Simulation summary

a-InZnO (In:Zn = 1:2), Zn atom (bonded to 4 O at 1.90 to 2.15 Å), pristine structure from quench run 4 / HSE06 on r2SCAN geometries (remark: such values missed their lab check; a learned potential made the glass) / electric quadrupole interaction constant C_Q(⁶⁷Zn) 27.6 MHz
perovskite BaZrO$_3$ with 1 V_Zr + 2 V_O per 8 f.u., lowest in energy of the configurations tested, no applied stress, space group Pm / DD-PBE0 on r2SCAN+rVV10 geometries (remark: not checked against measurements) / theoretical band-gap energy 4.58 eV
Ge on Si's site near the interface of SiO2 on the polar faces of 4H-SiC, 1.4 Å into the 4H-SiC from interface 2, the C face, (000-1), of 4H-SiC against SiO2, at a site bonded to 4 C, Fermi level at the VBM of 4H-SiC, against Ge and Si / HISS (remark: one site in one model; not checked against measurements) / formation energy of the defect with charge q = 0 1.36 eV
S_O near the a-Al$_2$O$_3$/monolayer MoS$_2$ interface, d = 6.6 Å from interface 1 into a-Al$_2$O$_3$, local coordination 3 × Al / HSE06+D3(BJ) (remark: one site in one model; includes a wider rearrangement of the stack; this method missed its lab check; includes rebonding) / ΔQ (+2/0) 20.4 amu^½ Å
F⁻ attack on a TaO(OH)$_2$-OTaO(OH)$_2$ cluster representing Ta$_2$O$_5$ with Ta–O bond rupture in aqueous medium, 6 additional explicit water molecules, 1 M etchant, pathway in which the metal first binds the incoming group / LC-ωPBE-D3(BJ)/SMD//B3LYP-D4 (remark: this method missed its lab check; includes the metal's uptake of water; the metal may hold too few waters; forms with a further bridge, which can be much lower, were left out) / G(reactant complex) − G(separated reactants) at 25 °C -107.6 kJ mol⁻¹ / Gibbs free energy of the first transition state (Ta-F bond formation) relative to the separated reactants at 25 °C -87.7 kJ mol⁻¹ / Gibbs free energy of the first intermediate (bond intact, new non-water ligand on the metal) relative to the separated reactants at 25 °C -139.3 kJ mol⁻¹ / Gibbs free energy of the second transition state (H transfer) relative to the separated reactants at 25 °C -104.4 kJ mol⁻¹ / free energy of intermediate 2, with the bond unbroken and a new non-aqua ligand on the metal centre, relative to the isolated reactants at 25 °C -121.5 kJ mol⁻¹ / relative Gibbs energy of TS3 (Ta-O scission, 25 °C, separated reactants = 0) -83.3 kJ mol⁻¹
bixbyite In2O3 [Ia-3], C on O's site next to Mo on In's site, charge +3, on the In site with 6 O at 2.18 Å / DFT-r2SCAN (remark: such values missed their lab check, which had only other elements) / initial-state In 3d core-level binding energy shift relative to the pristine crystal for an atom 2.7 Å from the defect center 1.25 eV / initial-state In 3d core-level binding-energy shift relative to the perfect crystal (single atom 2.9 Å from the defect center, lower value of the 2 inequivalent sites at that distance) 1.23 eV / initial-state ΔE$_B$(In 3d) w.r.t. perfect crystal (one atom at r = 2.9 Å from defect center, higher-valued of 2 site types at this r) 1.55 eV / initial-state In 3d core-level binding energy shift relative to the pristine crystal for an atom 3.5 Å from the defect center 1.13 eV / initial-state In 3d core-level binding energy shift relative to the pristine crystal for an atom 4.1 Å from the defect center 1.26 eV
h-BN [P63/mmc], Al on B's site, at the measured lattice, charge -1, spin 1/2, about Cs symmetry, nucleus: N with 2 B at 1.41 Å and 1 Al at 1.78 Å, 3.63 Å from the atom with the most spin, mean of 2 alike / r2SCAN on HSE06 geometries (remark: this charge is never the stable one; in a test radical the isotropic part was over 25% off the all-electron value) / a$_{iso}$(¹⁴N) 3.69 MHz / ¹⁴N dipolar HFCC A$_{dip}$ (A∥ = A$_{iso}$ + 2A_dip) 0.53 MHz
monoclinic zirconia, Si–vacancy complex (Si$_\text{Zr}$–V$_\text{O}$), charge -1, spin 1/2, on the O site with 3 Zr at a mean 2.09 Å, about C1 symmetry, nucleus: O with 1 Si at 1.69 Å and 2 Zr at 2.10 to 2.22 Å, 1.69 Å from the atom with the most spin / DFT-HSE06 / spin-up minus spin-down p occupation in the atom's PAW sphere 0.023 electrons
amorphous In-Ga-Zn oxide (In:Ga:Zn = 3:1:2), In atom (bonded to 5 O and 1 H; to 6 O without the defect; 2.18 Å from the defect) at interstitial H (charge -1; as H on metal; nearest metals Zn at 1.7 Å, In at 1.9 Å, In at 2.2 Å, In at 2.8 Å and In at 3.2 Å) / DFT-r2SCAN (remark: such values missed their lab check, which had only other elements; a learned potential made the glass; usually not the lowest form at this charge) / indium-115 quadrupolar coupling C_Q 294 MHz / electric-field-gradient (EFG) asymmetry η 0.22
reaction Ti(C6H6)2* → Ti(cyclo[CCHCHCHCHCH])(C6H6)* + H* on Si/Ti-terminated C54-TiSi2(131) (axes a < b < c) / optB88-vdW//rev-vdW-DF2 (remark: this method puts whole depositions too far uphill) / reaction energy with each species adsorbed separately -1.58 eV
rhombohedral lanthanum aluminate [R-3c], Mg–N complex (Mg$_\text{Al}$–N$_\text{O}$), charge +4, C1 symmetry, local vibrational mode: the highest of 4 found about its light atoms, mainly a stretch of O-N / HSE06 at r2SCAN's lattice (remark: its lab check passed, but had no case like this) / ω$_{harm}$ 1396 cm-1
gaseous Al(acac)3, name: tris(acetylacetonato)aluminium / binary-encounter-Bethe (BEB) theory on G0W0 levels//ωB97X-D3(BJ) (remark: this method missed its lab check) / maximum total electron ionization cross section σ$_{max}$ 51.5 Å²
post-reactive complex for ScBr$_3$ + In(CH$_3$)$_3$ → Sc(CH$_3$)Br$_2$ + In(CH$_3$)$_2$Br (ligand exchange, gas phase), S = 0 / ωB97X-D3(BJ) / r_In–Br (bond formed during the reaction) 2.72 Å / Mayer bond order of the In–Br bond formed in the reaction 0.41
tetragonal perovskite barium titanate, Sc atom occupying a Ba lattice site (Sc$_\text{Ba}$), μ$_i$ = μ$_i$(pure element) for every species / r2SCAN with HSE06 band edges (remark: the perfect host is probably unstable at 0 K; not checked against measurements) / defect formation energy E^f for a mid-gap Fermi level -0.97 eV / defect charge state q (E$_F$ at midgap) 1 e
(NH$_2$ + H)/Si(100)-(2×1) (one pair on each dimer, every NH$_2$ on the same side of the row), etch step (*Si)2(*SiH)Si(NH2) + HF(g) + HF(g) → (*Si)2(*SiH)SiF + HF(g) + NH3(g) (HF replacing NH2, with a second HF as the proton's relay), 1.18 nm² surface cell / HSE06-D3(BJ)//r2SCAN+rVV10 (remark: not checked against measurements) / energy of co-adsorption of both molecules prior to reaction (exothermic negative) -1.55 eV / E(separated products) − E(separated reactants) -0.74 eV / energy change on forming the adsorbed products from the separated reactants -1.31 eV / total desorption energy of the two gaseous products 0.57 eV
a-GaZnO (Ga:Zn = 1:2), Zn atom (bonded to 5 O at 1.97 to 2.17 Å), pristine structure from quench run 3 / DFT-r2SCAN (remark: such values missed their lab check; a learned potential made the glass) / electric quadrupole interaction constant C_Q(⁶⁷Zn) 28.0 MHz / electric-field-gradient (EFG) asymmetry η 0.75
α-cristobalite SiO2(101) with 4.9 single silanols per nm², band of the O-H stretch of OH bonded to Si (one mode per cell) at the reacting site after the step O-SiMe3* + SiCl4 → O-SiCl3* + SiMe3Cl (earlier: SiMe3(NMe2) binds at O-H and loses NMe2 as HNMe2), 1.6 nm² cell / DFT-PBEsol (remark: the product may have lower forms) / mean length of the bonds involved in the stretch 0.970 Å
α-As2Te3 [C2/m], Bi on As's site, on the 4i site with 3 Te neighbours at a mean 2.67 Å, with the pure elements as reservoirs / r2SCAN+rVV10 with HSE06 band edges (remark: not checked against measurements) / defect formation energy E^f for a mid-gap Fermi level -0.51 eV / defect charge state q (E$_F$ at midgap) 0.00 e
polar orthorhombic HfO$_2$ (space group Pca2_1) with 6.25% of the cations replaced by Sr and 12.5% by Ta, fully relaxed (zero stress), one Hf$_{26}$Ta$_4$Sr$_2$O$_{64}$ SQS realization, single ferroelectric domain, Voigt axes 1 ∥ long lattice vector and 3 ∥ P counted from fluorite / DFT-HSE06 (remark: not checked against measurements) / elastic modulus C44 87 GPa / elastic modulus C55 68 GPa / elastic modulus C66 112 GPa
trimethylgallium (TMG) on pristine ZrN(100), molecularly adsorbed at 0.73 per nm² / r2SCAN+rVV10 / E$_{def}$,surf 0.11 eV / adsorbate strain energy (distortion/interaction analysis) 0.74 eV / interaction energy (E$_{int}$) of the distorted fragments, adsorbate and surface -2.82 eV / E$_c$^nl contribution to E$_{ads}$ -0.52 eV
α-Ga$_2$O$_3$ (R-3c) doped with Si on 6.25% of the Ga sites (2.6×10²¹ cm⁻³), neutral dopants arranged periodically, fixed undoped r2SCAN cell, without spin-orbit interaction / LAK on r2SCAN geometries (remark: not checked against measurements) / E$_F$ − E$_C$ (rigid-band approximation, undoped host at the same electron concentration) 1.784 eV / Fermi-level DOS of the undoped crystal in the rigid-band approximation (RBA) at the same electron density n 3e+21 per eV per cm³
rutile GeO2 [P42/mnm], Cd on Ge's site, in its lowest form at each charge / DD-r2SCAN (remark: not checked against measurements) / (0/-) charge transition level above the VBM 1.33 eV / pressure coefficient of ε(0/-1) − E$_V$ 22 meV/GPa / pressure coefficient of E$_C$ − ε(0/-1) 30 meV/GPa
4H-silicon carbide, Mg–vacancy complex (Mg$_\text{Si}$–V$_\text{C}$), 4H polytype, charge 0, Cs symmetry, atom: the defect's Mg, with 3 C as neighbours / DFT-r2SCAN / Einstein frequency along the stiffest axis (all other atoms fixed) 401 cm-1 / Einstein wavenumber along the intermediate principal axis (all other atoms fixed) 377 cm-1 / ν̃_E (softest axis, all other atoms fixed) 267 cm-1
H-covered 4H-SiC(11-20), neutral O atom on C's site, 1.07 nm² cell / rev-vdW-DF2//r2SCAN+rVV10 (remark: r2SCAN+rVV10 missed its lab check; includes a rearrangement of the surface; the dopant has lost some of that site's bonds) / segregation energy from the fifth atomic layer to the fourth atomic layer (negative if favourable) 0.07 eV